With r²SCAN+rVV10, we obtain for a 2-atom W cluster on α-cristobalite SiO2(101) with 4.9 Si-H per nm² (lowest heaped or upright form) a closest W···W contact within the cluster of 2.11 Å, a d_min to surface H of 2.01 Å, a sum of the Bader charges of the cluster atoms of 0.16 e, a net spin magnetisation of the cluster by Hirshfeld partitioning of 0.5 μB and a cluster/support interaction energy with the isolated cluster kept at its adsorbed geometry (positive for attraction) of 0.79 eV.
With HSE06-D3(BJ)//r²SCAN+rVV10, we obtain for the etch step (*Si)(*SiH)2SiI + HI(g) → (*Si)(*SiH)SiI2 + *SiH2 (HI breaking the Si-Si chain bond) on H-terminated Si(110) (one H per surface Si atom) (lateral cell size: 1.25 nm²) (remark: its k-points omit Γ, so the gap may be too wide) a computed electronic band gap of the thin slab prior to the step, with surface states included of 2.50 eV, a vacuum-aligned HOMO level of the starting slab of -5.71 eV, a position of the slab's lowest empty level prior to reaction, with the vacuum level set to zero of -3.20 eV and a computed E_g of the thin slab with adsorbed products, surface states included of 2.01 eV.
With r²SCAN+rVV10, we obtain for O-adsorbed InP(110) (θ = 16.3 O/nm², initially adsorbate-free surface) (in-plane supercell area: 1.47 nm2) (remark: a rebuilt layer, which a real surface needn't reach; this method missed its lab check on level shifts) a change in vacuum level on surface modification, aligned to the potential in the slab interior of 1.20 eV.
With HSE06, we obtain for O interstitial near the amorphous ZrO2/amorphous SiO2 interface (0.8 Å inside a-ZrO2 from interface 1, coordinated by 2 O (q = +2) or 3 Zr (q = -2)) (remark: one site in one model; a metastable level; the defect moves or rebonds away from this site; not converged with the cell's size; its depth differs with its charge; this method missed its lab check; includes rebonding) a charge transition level above the a-ZrO2 VBM for -1 → -2, at the fixed geometry of the initial charge state of 3.04 eV, a relaxation energy after the vertical transition from charge -1 to -2 of 1.87 eV, a charge transition level above the a-ZrO2 VBM for -2 → -1, at the fixed geometry of the initial charge state of -0.05 eV, a relaxation energy after the vertical transition from charge -2 to -1 of 1.22 eV and an offset ΔQ of the potential energy minima in the configuration coordinate diagram, -1/-2 of 6.3 amu^½ Å.
Calculations on HCO on Mo(321) at an initial Cp coverage of 2.4 nm⁻² (periodic surface cell of 1.67 square nanometres) with rev-vdW-DF2 (remark: this method missed its lab check on clean surfaces; the layer rearranges into a lower form than its reference; the clean surface's cell may differ in width) yield a change in adsorbate binding energy from the clean surface (positive = weakened, negative = strengthened) of 0.14 eV.
Calculations on an H on metal at an O vacancy holding two H (charge 0) in In-Ga-Zn oxide (amorphous, 1:4:1 metal atomic ratio) with LAK on r²SCAN geometries (remark: such values missed their lab check, which had only other elements; a learned potential made the glass; some sites include a lasting rearrangement of the glass) yield a magnitude of the ²H NQCC C_Q, 16-site average of 0.072 MHz, a smallest ²H NMR quadrupolar coupling magnitude C_Q in a set of 16 sites of 0.041 MHz, a max abs(C_Q) for ²H over 16 sites of 0.100 MHz, a spread (1 s.d.) in the absolute value of the nuclear quadrupole coupling constant C_Q of ²H among 16 sites of 0.017 MHz, a ²H NQCC magnitude abs(C_Q), averaged over the 6 sites where it is bonded to 1 Ga of 0.078 MHz and an average absolute quadrupolar coupling constant C_Q of H-2, 3 sites bonded to 1 Ga and 1 Zn of 0.072 MHz.
Calculations on the gas-phase protolysis ReCl5 + (CH3)3CNH2 → Re((CH3)3CNH)Cl4 + HCl with r²SCAN-D4//ωB97X-D3(BJ) (remark: the same calculation in ωB97M-V missed its lab check on transition metals' reaction enthalpies; strong spin-orbit coupling is left out) yield a reaction enthalpy ΔH_r (298 K) of -53.5 kJ/mol.
With LAK on r²SCAN geometries, we obtain for a Ga atom (bonded to 5 O; 3.46 Å from the defect) at an O vacancy (charge +2; the missing O was bonded to 2 Ga and 1 Zn; nearest metals Ga at 1.9 Å, Ga at 2.1 Å, Zn at 2.5 Å, Ga at 3.4 Å and Ga at 3.5 Å) in a-Ga-Zn-O (cation ratio Ga:Zn = 2:1) (remark: such values missed their lab check; a learned potential made the glass) a ⁷¹Ga quadrupolar coupling constant C_Q of 7.2 MHz.
With RPBE at r²SCAN's lattice, we obtain for a substitutional B impurity at the Al site paired with a substitutional Ca impurity at the Al site in 2H-aluminum nitride (charge +1, C1 symmetry, local vibrational mode: the 2nd highest of 2) (remark: may lie within the host's longitudinal optical band) a harmonic vibrational wavenumber of 947 1/cm.
Calculations on an O atom (bonded to 1 Ga and 3 Zn; 3.46 Å from the defect) at an O vacancy with one H 2.2 Å away (charge -1; as H on metal; the missing O was bonded to 1 Ga and 3 Zn; the metals nearest to the vacant site are Ga at 1.5 Å, Zn at 1.7 Å, Zn at 1.8 Å, Zn at 2.0 Å and Ga at 3.3 Å) in a-Ga-Zn-O (cation ratio Ga:Zn = 1:1) with HSE06 on r²SCAN geometries (remark: such values missed their lab check; a learned potential made the glass; metals trap two of the electrons) yield a C_Q(¹⁷O) of -3.15 MHz.
With B3LYP-D4/C-PCM, we obtain for the third transition state in the aqueous cleavage of the Si-P bond of SiH2(OH)-PH2 (a cluster model of phosphorus-doped silicon) by OH⁻ with N(CH3)4⁺ (3 further explicit waters, etchant at 1 mol/L, its parts already together, associative path; at this point: H transfer) a Si–P(leaving group) distance of 4.111 Å and an imaginary frequency (absolute value) of 1192 1/cm.
With r²SCAN ΔSCF, we obtain for a substitutional C impurity at the O site paired with a substitutional Ga impurity at the Zr site in monoclinic zirconia in P21/c (charge +1, on the O site with 3 Zr at 2.05 to 2.16 Å, atom: Ga with 1 C at 1.89 Å and 4 O at 1.93 to 2.04 Å, part of the defect) (remark: such values missed their lab check, which had only other elements) a Ga 2p core-level binding energy shift relative to substitutional Ga on the Zr site in charge state -1 of -0.31 eV, a Ga 2p BE shift due to initial-state effects, relative to the Ga-on-Zr defect at q = -1 of 0.01 eV and a final-state relaxation contribution to the Ga 2p BE shift (reference: Ga on the Zr sublattice at charge -1) of -0.32 eV.